Computed values

crystal, space group, functional, remark, result
orthorhombic AlZnON, "Pmc2₁, no. 26", hybrid DFT (HSE06), -, "κ_L along a at 300 K (HSE06, BTE) 29.93 W m⁻¹ K⁻¹; BTE-calculated LTC along the b axis at 300 K using HSE06 22.86 W m⁻¹ K⁻¹; component of the lattice thermal conductivity tensor along c at 300 K (DFT-HSE06, BTE) 26.84 W m⁻¹ K⁻¹; κ-weighted median phonon MFP (HSE06, BTE, 300 K) 177.6 nm; isotropic average of κ_l at 300 K in the absence of isotopic disorder (HSE06 Boltzmann transport calculation) 27.53 W m⁻¹ K⁻¹; relative contribution of four-phonon processes to the scattering of heat-carrying modes at 300 K, from the Boltzmann transport equation with HSE06 7.8 %"
monoclinic lutetium oxyfluoride, -, hybrid DFT (HSE06), -, "κ_L along a at 300 K (HSE06, BTE) 5.33 W m⁻¹ K⁻¹; BTE-calculated LTC along the b axis at 300 K using HSE06 7.29 W m⁻¹ K⁻¹; component of the lattice thermal conductivity tensor along c at 300 K (DFT-HSE06, BTE) 8.60 W m⁻¹ K⁻¹; κ-weighted median phonon MFP (HSE06, BTE, 300 K) 29.8 nm; isotropic average of κ_l at 300 K in the absence of isotopic disorder (HSE06 Boltzmann transport calculation) 7.15 W m⁻¹ K⁻¹; relative contribution of four-phonon processes to the scattering of heat-carrying modes at 300 K, from the Boltzmann transport equation with HSE06 6.3 %"
monoclinic Ga₂Mg₂SrN₄, "Cm, no. 8", hybrid DFT (HSE06), -, "κ_L along a at 300 K (HSE06, BTE) 7.16 W m⁻¹ K⁻¹; BTE-calculated LTC along the b axis at 300 K using HSE06 13.13 W m⁻¹ K⁻¹; component of the lattice thermal conductivity tensor along c at 300 K (DFT-HSE06, BTE) 6.88 W m⁻¹ K⁻¹; κ-weighted median phonon MFP (HSE06, BTE, 300 K) 41.8 nm; isotropic average of κ_l at 300 K in the absence of isotopic disorder (HSE06 Boltzmann transport calculation) 9.11 W m⁻¹ K⁻¹; relative contribution of four-phonon processes to the scattering of heat-carrying modes at 300 K, from the Boltzmann transport equation with HSE06 7.0 %"
triclinic AgSe₆Br₂, "P1̄, no. 2", HSE06+D3, "without scattering by spins, k-mesh untested", "κ_L along a at 300 K (HSE06, BTE) 0.67 W m⁻¹ K⁻¹; BTE-calculated LTC along the b axis at 300 K using HSE06 0.80 W m⁻¹ K⁻¹; component of the lattice thermal conductivity tensor along c at 300 K (DFT-HSE06, BTE) 0.89 W m⁻¹ K⁻¹; lattice contribution to the thermal conductivity at 300 K, maximum over all directions (Boltzmann transport, HSE06) 1.25 W m⁻¹ K⁻¹; isotropic average of κ_l at 300 K in the absence of isotopic disorder (HSE06 Boltzmann transport calculation) 0.86 W m⁻¹ K⁻¹"
orthorhombic calcium azide, "Fddd, no. 70", hybrid DFT (HSE06), -, "κ_L along a at 300 K (HSE06, BTE) 2.50 W m⁻¹ K⁻¹; BTE-calculated LTC along the b axis at 300 K using HSE06 2.41 W m⁻¹ K⁻¹; component of the lattice thermal conductivity tensor along c at 300 K (DFT-HSE06, BTE) 1.42 W m⁻¹ K⁻¹; κ-weighted median phonon MFP (HSE06, BTE, 300 K) 4.7 nm; isotropic average of κ_l at 300 K in the absence of isotopic disorder (HSE06 Boltzmann transport calculation) 2.11 W m⁻¹ K⁻¹; relative contribution of four-phonon processes to the scattering of heat-carrying modes at 300 K, from the Boltzmann transport equation with HSE06 30.2 %"
Ba3Sn2, P43212, hybrid DFT (HSE06), -, "κ_L along a at 300 K (HSE06, BTE) 0.70 W m⁻¹ K⁻¹; BTE-calculated LTC along the b axis at 300 K using HSE06 0.70 W m⁻¹ K⁻¹; component of the lattice thermal conductivity tensor along c at 300 K (DFT-HSE06, BTE) 0.68 W m⁻¹ K⁻¹; κ-weighted median phonon MFP (HSE06, BTE, 300 K) 16.1 nm; isotropic average of κ_l at 300 K in the absence of isotopic disorder (HSE06 Boltzmann transport calculation) 0.70 W m⁻¹ K⁻¹; relative contribution of four-phonon processes to the scattering of heat-carrying modes at 300 K, from the Boltzmann transport equation with HSE06 7.2 %"
Sr3Al3NbSi2O14, P321, hybrid DFT (HSE06), -, "κ_L along a at 300 K (HSE06, BTE) 2.16 W m⁻¹ K⁻¹; BTE-calculated LTC along the b axis at 300 K using HSE06 2.16 W m⁻¹ K⁻¹; component of the lattice thermal conductivity tensor along c at 300 K (DFT-HSE06, BTE) 3.14 W m⁻¹ K⁻¹; κ-weighted median phonon MFP (HSE06, BTE, 300 K) 14.9 nm; isotropic average of κ_l at 300 K in the absence of isotopic disorder (HSE06 Boltzmann transport calculation) 2.51 W m⁻¹ K⁻¹; relative contribution of four-phonon processes to the scattering of heat-carrying modes at 300 K, from the Boltzmann transport equation with HSE06 14.7 %"
zircon scandium vanadate, -, hybrid DFT (HSE06), -, "κ_L along a at 300 K (HSE06, BTE) 3.54 W m⁻¹ K⁻¹; BTE-calculated LTC along the b axis at 300 K using HSE06 3.54 W m⁻¹ K⁻¹; component of the lattice thermal conductivity tensor along c at 300 K (DFT-HSE06, BTE) 3.49 W m⁻¹ K⁻¹; κ-weighted median phonon MFP (HSE06, BTE, 300 K) 2.6 nm; isotropic average of κ_l at 300 K in the absence of isotopic disorder (HSE06 Boltzmann transport calculation) 3.52 W m⁻¹ K⁻¹; relative contribution of four-phonon processes to the scattering of heat-carrying modes at 300 K, from the Boltzmann transport equation with HSE06 16.1 %"
stannite CdAg₂GeSe₄, -, hybrid DFT (HSE06), -, "κ_L along a at 300 K (HSE06, BTE) 0.95 W m⁻¹ K⁻¹; BTE-calculated LTC along the b axis at 300 K using HSE06 0.95 W m⁻¹ K⁻¹; component of the lattice thermal conductivity tensor along c at 300 K (DFT-HSE06, BTE) 0.86 W m⁻¹ K⁻¹; κ-weighted median phonon MFP (HSE06, BTE, 300 K) 34.1 nm; isotropic average of κ_l at 300 K in the absence of isotopic disorder (HSE06 Boltzmann transport calculation) 0.93 W m⁻¹ K⁻¹; relative contribution of four-phonon processes to the scattering of heat-carrying modes at 300 K, from the Boltzmann transport equation with HSE06 30.1 %"
triclinic Ta₂Bi₄O₁₁, "P1̄, no. 2", hybrid DFT (HSE06), -, "κ_L along a at 300 K (HSE06, BTE) 1.44 W m⁻¹ K⁻¹; BTE-calculated LTC along the b axis at 300 K using HSE06 1.87 W m⁻¹ K⁻¹; component of the lattice thermal conductivity tensor along c at 300 K (DFT-HSE06, BTE) 1.27 W m⁻¹ K⁻¹; κ-weighted median phonon MFP (HSE06, BTE, 300 K) 9.4 nm; isotropic average of κ_l at 300 K in the absence of isotopic disorder (HSE06 Boltzmann transport calculation) 1.52 W m⁻¹ K⁻¹; relative contribution of four-phonon processes to the scattering of heat-carrying modes at 300 K, from the Boltzmann transport equation with HSE06 14.3 %"
ScVCl6, P-31c, HSE06+D3, without scattering by spins, "κ_L along a at 300 K (HSE06, BTE) 3.59 W m⁻¹ K⁻¹; BTE-calculated LTC along the b axis at 300 K using HSE06 3.59 W m⁻¹ K⁻¹; component of the lattice thermal conductivity tensor along c at 300 K (DFT-HSE06, BTE) 0.92 W m⁻¹ K⁻¹; lattice contribution to the thermal conductivity at 300 K, maximum over all directions (Boltzmann transport, HSE06) 3.59 W m⁻¹ K⁻¹; isotropic average of κ_l at 300 K in the absence of isotopic disorder (HSE06 Boltzmann transport calculation) 2.73 W m⁻¹ K⁻¹"
monoclinic HfAgRbTe₃, "P2₁/m, no. 11", hybrid DFT (HSE06), -, "κ_L along a at 300 K (HSE06, BTE) 0.46 W m⁻¹ K⁻¹; BTE-calculated LTC along the b axis at 300 K using HSE06 1.32 W m⁻¹ K⁻¹; component of the lattice thermal conductivity tensor along c at 300 K (DFT-HSE06, BTE) 0.60 W m⁻¹ K⁻¹; κ-weighted median phonon MFP (HSE06, BTE, 300 K) 20.4 nm; isotropic average of κ_l at 300 K in the absence of isotopic disorder (HSE06 Boltzmann transport calculation) 0.88 W m⁻¹ K⁻¹; relative contribution of four-phonon processes to the scattering of heat-carrying modes at 300 K, from the Boltzmann transport equation with HSE06 11.8 %"